| formula | case | theory | remark | reaction energy (each species adsorbed separately) [eV] |
|---|---|---|---|---|
| reaction Rh(EtCp)(chd)* + O* → Rh(EtCp)* + cyclo[CH(O)CHCH2CH2CHCH]* on Rh(100) | chd: 1,3-cyclohexadiene | RPBE//rev-vdW-DF2 | this method puts whole depositions too far uphill | -1.63 |
| breakdown of Zn(C2H5)Cl already adsorbed on iridium (111) into ZnCl* and C2H5* | - | optB88-vdW//rev-vdW-DF2 | this method puts whole depositions too far uphill; a bond is so stretched that an adsorbate may be little more than its pieces | -0.62 |